Simulation summary

1. MnFePtPd in Imm2: DFT (PBEsol) calculated band gap 0.0 eV